DFT results

## hexagonal La2O3 (space group P-3m1), vacancy of O, on the O site with 6 La neighbours at a mean 2.73 Å, net spin 0 μB at charge +2 and 1 μB at charge +1, in a metastable form at charge +2
r2SCAN results
remark: this method missed its lab check
transition level above valence band (+2/+1): 2.38 eV
transition level below conduction band (+2/+1): 1.84 eV

## gaseous SnCl(OH)2⁻, singlet, anion of: chlorodihydroxotin
ωB97X-D3(BJ) results
Hirshfeld charge on the Sn atom: 0.18 e
Hirshfeld charge on the Cl atom: -0.45 e
least positive Hirshfeld charge on one hydroxo ligand: -0.37 e
most positive Hirshfeld charge on one hydroxo ligand: -0.36 e

## aqueous Si(OH)3-CH2SiH3 + H2O reaction (Si–C cleavage, cluster model of SiC or SiCO), 4 additional explicit water molecules, pure water, associative mechanism
LC-ωPBE-D3(BJ)/SMD//B3LYP-D4 results
remark: this method missed its lab check
Gibbs energy of the reactant complex relative to the separated reactants (25 °C): 18.7 kJ/mol
Gibbs energy of the first transition state relative to the separated reactants (Si-O forms and 2 H transfers, 25 °C): 100.3 kJ/mol
Gibbs energy of the intermediate relative to the separated reactants (adduct, 25 °C): 100.8 kJ/mol
Gibbs energy of the second transition state relative to the separated reactants (Si-C breaks and H transfer, 25 °C): 191.6 kJ/mol
Gibbs energy of the product complex relative to the separated reactants (25 °C): -58.8 kJ/mol

## wurtzite GaN with Sc on 41.7% of the cation sites, stress-free, one quasi-random Ga28Sc20N48 cell, single domain
LDA results
remark: the same calculation in r2SCAN+rVV10 missed its lab check
piezoelectric constant d33: 22.5 pm/V
piezoelectric constant d31: -8.5 pm/V
piezoelectric constant d15: -3.5 pm/V
piezoelectric constant d33,f of a clamped film (along c): 10.75 pm/V

## KNb4O6 (space group P4/mmm, tetragonal), r2SCAN lattice parameters and atomic positions
HSE06 results
product ρλ of resistivity and mean free path (constant mean free path, along a): 24.3 ×10⁻¹⁶ Ω m²
product ρλ of resistivity and mean free path (constant mean free path, along c): 21.2 ×10⁻¹⁶ Ω m²
product ρλ of resistivity and mean free path (constant mean free path, from the conductivity's mean over directions): 23.2 ×10⁻¹⁶ Ω m²

## (001)-oriented polar orthorhombic Hf0.5Zr0.5O2 (space group Pca2_1) between short-circuited (110)-oriented tungsten electrodes, 8 cation planes thick, ordered alloy, bcc W strained to fit the film, abrupt single-domain model, polarization counted from cubic fluorite, with 1 O added for each outermost cation at its top interface, polarized toward the top interface
LDA on r2SCAN+rVV10 geometries results
remark: not checked against measurements
out-of-plane electric field in the film (negative if it opposes the polarization): -0.2 MV/cm

## AlN(0001), with NH2 on three in four of the top Al atoms and NH3 on the rest, carrying the product of N-H* + RuO4 → N-RuO3(OH)*, reaction RuO3(OH)* + H2 → RuHO2(OH)2*, 1.00 nm² cell
rev-vdW-DF2//r2SCAN+rVV10 results
remark: not checked against measurements; other bonds change too; the polar slab has an unscreened field; the reference surface relaxed to a lower form; the surface rearranged as it relaxed
reaction energy (from the separated reactants to the adsorbed products): 0.59 eV

## a-InGaZnO (In:Ga:Zn = 2:1:1), O atom (bonded to 2 In and 1 Zn; to 2 In and 2 Zn without the defect; 1.66 Å from the defect) at interstitial H (charge +1; as a hydroxyl; nearest metals Zn at 2.3 Å, Ga at 2.4 Å, Zn at 2.9 Å, Zn at 3.0 Å and In at 3.0 Å)
r2SCAN results
remark: not checked against measurements; a learned potential made the glass; the structure isn't a minimum in HSE06; without the cell's charged background, about 0.2 eV higher per unit of positive charge; with the core hole its sign may differ
initial-state O 1s binding-energy shift (relative to its element's mean in the defect-free film): -0.29 eV
initial-state O 1s binding-energy shift (relative to the same atom without the defect): 0.16 eV

## gas-phase dissociative ionization e⁻ + Rh(OMe)2 → Rh(OMe) + OCH3⁺ (rearranged) + 2 e⁻
CCSD(T)//ωB97X-D3(BJ) results
remark: not checked against measurements
thermochemical threshold energy at 0 K: 10.45 eV

## SiH2Cl2 + CH3CH(CH3)OH → SiH2ClOCH(CH3)2 + HCl TS (protolysis, gas phase), on the singlet potential energy surface
ωB97X-D3(BJ) results
magnitude of the imaginary frequency: 183 cm-1
total Hirshfeld charge on the first reactant's atoms: -0.26 e

## reaction Co(tmeda)* → Co(CH3N(CH2)CH2CH2N(CH3)CH3)* + H* on Co/Si-terminated CoSi(100), tmeda: tetramethylethylenediamine
rev-vdW-DF2 results
remark: this method puts whole depositions too far uphill
reaction energy (each species adsorbed separately): -0.17 eV

## elementary step CH2CC* + * → CHCC* + H* on Mo(111)
optB88-vdW//rev-vdW-DF2 results
remark: the same calculation in rev-vdW-DF2 missed its lab check
activation barrier from the adsorbed reactant: 0.78 eV

## gaseous Ta(NtBu)F3, name: (tert-butylimido)trifluorotantalum
ωB97M-V//ωB97X-D3(BJ) results
remark: not checked against measurements
vertical ionization energy: 9.72 eV
adiabatic ionization energy: 9.14 eV
adiabatic electron affinity: 0.69 eV
anion vertical detachment energy: 2.08 eV

## gas-phase ion-pair formation e⁻ + Ru(C4H6) → Ru⁻ + 1,3-C4H6⁺ + e⁻, ligand: butadiene
CCSD(T)//ωB97X-D3(BJ) results
remark: not checked against measurements; some of this molecule's thresholds have a large triples correction; an atom's spin-orbit lowering may be too small
thermochemical threshold energy at 0 K: 10.47 eV

## elementary step BHCl* + * → BCl* + H* on Ir(111)
optB88-vdW//rev-vdW-DF2 results
remark: the same calculation in rev-vdW-DF2 missed its lab check; the saddle is mainly another motion than the bond's breaking
activation barrier from the adsorbed reactant: 0.16 eV

## aqueous-phase reaction between HF and GeH(GeH3)3 forming GeHF(GeH3)2 and GeH4, purely implicit solvation in pure water, undissociated molecules at 1 M
ωB97M-V/SMD//B3LYP-D4 results
remark: checked against only a few measurements; the continuum hydrates HF too weakly
Gibbs energy of reaction at 25 °C: -18.9 kJ/mol
electronic energy of reaction: -5.9 kJ/mol